First-principles data

[optB88-vdW] Ba₂Al [P-62m, #189], Sn_Al center (3-fold site), dopant: Sn, 11.1%: density of electronic states g(E) within roughly 0.4 eV on either side of the Fermi level = 1.095 states/eV per atom
[PBEsol] Y₂CrPt₃Si₄ [P-4m2, #115], neutral Pt_Si center (site 1 of 3), 30 atoms per supercell: density of electronic states g(E) within roughly 0.4 eV on either side of the Fermi level = 0.489 states/eV per atom, degree of spin polarisation around EF = -7.11 %, total magnetic moment per cell = 6.628 μB, max. atomic spin moment ms = 2.106 μB
[PBEsol] TiHf₂NbO₈ [Cmmm, #65] (remark: doubtful: the moment doesn't fit the electron count, so bands are partly filled on this k-mesh): density of electronic states g(E) within roughly 0.4 eV on either side of the Fermi level = 0.441 states/eV per atom, degree of spin polarisation around EF = 39.37 %, max. atomic spin moment ms = 0.361 μB
[LAK] Ca₄CdHg₃Ge₄ [I-42m, #121]: density of electronic states g(E) within roughly 0.4 eV on either side of the Fermi level = 0.242 states/eV per atom
[r²SCAN+SOC] HfCu₈In₃ [Cm, #8], Sn_In center (next to 12 Cu, 3 Hf and 1 In), site fraction 1/9: density of electronic states g(E) within roughly 0.4 eV on either side of the Fermi level = 0.294 states/eV per atom
[r²SCAN+SOC] Y₃Ir₇Ni₂ [C2/m, #12], neutral Va_Y center (20-fold site), 36 atoms per supercell: density of electronic states g(E) within roughly 0.4 eV on either side of the Fermi level = 0.864 states/eV per atom
[r2SCAN] ZnPt₂₀Ag₁₅ [Cm, #8]: density of electronic states g(E) within roughly 0.4 eV on either side of the Fermi level = 0.740 states/eV per atom
[r2SCAN] LaZnAl [P4/nmm, #129], Y_La center, dopant: Y, 12.5%: density of electronic states g(E) within roughly 0.4 eV on either side of the Fermi level = 0.708 states/eV per atom
[PBEsol] TiNb2N3 [P-6m2]: density of electronic states g(E) within roughly 0.4 eV on either side of the Fermi level = 0.356 states/eV per atom
[r2SCAN] Y₂AuIn₈ [P4/mmm, #123], neutral Yᵢ center, 33 atoms per supercell: density of electronic states g(E) within roughly 0.4 eV on either side of the Fermi level = 0.397 states/eV per atom
[TM] CaLa2Zn3 [P4/mmm], neutral Zn-on-La antisite, 24-atom cell: density of electronic states g(E) within roughly 0.4 eV on either side of the Fermi level = 0.822 states/eV per atom
[LDA] Ga7Al3 [P-1], Li substituting for Ga (site 4 of 4), 1 in 28 (remark: doubtful: the cells may differ in a second way, such as a distortion that only some of them made, so their differences needn't come from the stated change): density of electronic states g(E) within roughly 0.4 eV on either side of the Fermi level = 0.362 states/eV per atom
[r²SCAN+rVV10] PtPdSi [Pnma, #62], Au_Pd center, site fraction 1/8: density of electronic states g(E) within roughly 0.4 eV on either side of the Fermi level = 0.173 states/eV per atom
[r2SCAN] Mg3Y2Cu2 [Cmmm]: density of electronic states g(E) within roughly 0.4 eV on either side of the Fermi level = 0.625 states/eV per atom
[SG4] Zr8Al4CN3 [P-3m1], P substituting for N (site 2 of 2), 1 in 9: density of electronic states g(E) within roughly 0.4 eV on either side of the Fermi level = 0.381 states/eV per atom
[HSE06] Hf₆NiTe₂ [P31m, #157], neutral Teᵢ center, 27 atoms per supercell: density of electronic states g(E) within roughly 0.4 eV on either side of the Fermi level = 0.549 states/eV per atom